Task: estimate the DFT (r2SCAN) result for AlInPAs [R3m].
Answer: computed smallest direct gap 1.534 eV